La9In4 (space group I4/m) by r2SCAN → mean net atomic charge of La from Bader analysis 0.79 e, mean net atomic charge of In from Bader analysis -1.76 e
C30H34P2S2 (space group P1, No. 1) by r²SCAN+rVV10 → mean net atomic charge of C from Bader analysis -0.15 e, mean net atomic charge of H from Bader analysis 0.04 e, mean net atomic charge of P from Bader analysis 2.53 e, mean net atomic charge of S from Bader analysis -1.03 e
C11H9F2NO3 (space group P21, No. 4) by r²SCAN+rVV10 → mean net atomic charge of C from Bader analysis 0.46 e, mean net atomic charge of H from Bader analysis 0.15 e, mean net atomic charge of O from Bader analysis -1.25 e, mean net atomic charge of N from Bader analysis -1.31 e, mean net atomic charge of F from Bader analysis -0.68 e
YPd3Si (space group P4mm, No. 99) by r2SCAN → mean net atomic charge of Y from Bader analysis 1.85 e, mean net atomic charge of Pd from Bader analysis -0.87 e, mean net atomic charge of Si from Bader analysis 0.75 e
Tl2HgGeTe4 (space group I-42m, No. 121) by r²SCAN+rVV10 → mean net atomic charge of Tl from Bader analysis 0.48 e, mean net atomic charge of Hg from Bader analysis 0.17 e, mean net atomic charge of Ge from Bader analysis 0.45 e, mean net atomic charge of Te from Bader analysis -0.40 e
MgTiPd2Cu2Al2 (space group P-4m2) by r2SCAN → mean net atomic charge of Mg from Bader analysis 1.61 e, mean net atomic charge of Ti from Bader analysis 1.46 e, mean net atomic charge of Pd from Bader analysis -1.94 e, mean net atomic charge of Cu from Bader analysis -0.87 e, mean net atomic charge of Al from Bader analysis 1.28 e
TiCrGaC (space group P63mc, No. 186) by r2SCAN → mean net atomic charge of Ti from Bader analysis 1.49 e, mean net atomic charge of Cr from Bader analysis 1.00 e, mean net atomic charge of Ga from Bader analysis -0.69 e, mean net atomic charge of C from Bader analysis -1.79 e
Zr6SnTe (space group Pm-3) by r2SCAN → mean net atomic charge of Zr from Bader analysis 0.54 e, mean net atomic charge of Sn from Bader analysis -1.68 e, mean net atomic charge of Te from Bader analysis -1.54 e
cesium cobaltinitrite (space group Fm-3, No. 202) by r²SCAN+U → mean net atomic charge of Cs from Bader analysis 0.93 e, mean net atomic charge of Co from Bader analysis 1.24 e, mean net atomic charge of N from Bader analysis 0.48 e, mean net atomic charge of O from Bader analysis -0.57 e
Sr2YZrAs4 (space group P2/m, No. 10) by r²SCAN+rVV10 → mean net atomic charge of Sr from Bader analysis 1.40 e, mean net atomic charge of Y from Bader analysis 1.80 e, mean net atomic charge of Zr from Bader analysis 1.84 e, mean net atomic charge of As from Bader analysis -1.61 e
Ba2BiInSe5 (space group Cmc21, No. 36) by r²SCAN+rVV10 → mean net atomic charge of Ba from Bader analysis 1.46 e, mean net atomic charge of Bi from Bader analysis 1.14 e, mean net atomic charge of In from Bader analysis 1.09 e, mean net atomic charge of Se from Bader analysis -1.03 e
YbAgGe (space group P-62m, No. 189) by r2SCAN → mean net atomic charge of Yb from Bader analysis 1.45 e, mean net atomic charge of Ag from Bader analysis -0.43 e, mean net atomic charge of Ge from Bader analysis -1.02 e
CaGd2O4 (space group Fd-3m, No. 227) by r2SCAN → mean net atomic charge of Ca from Bader analysis 1.60 e, mean net atomic charge of Gd from Bader analysis 2.09 e, mean net atomic charge of O from Bader analysis -1.44 e
Bi3CoO7 (space group Ama2, No. 40) by r²SCAN+U → mean net atomic charge of Bi from Bader analysis 2.15 e, mean net atomic charge of Co from Bader analysis 1.55 e, mean net atomic charge of O from Bader analysis -1.14 e
Rb2AgMoBr6 (space group R-3m, No. 166) by r²SCAN+U+rVV10 → mean net atomic charge of Rb from Bader analysis 0.88 e, mean net atomic charge of Ag from Bader analysis 0.54 e, mean net atomic charge of Mo from Bader analysis 1.52 e, mean net atomic charge of Br from Bader analysis -0.64 e
VMo5Al2 (space group P-4m2) by r2SCAN → mean net atomic charge of V from Bader analysis 0.70 e, mean net atomic charge of Mo from Bader analysis -0.52 e, mean net atomic charge of Al from Bader analysis 0.96 e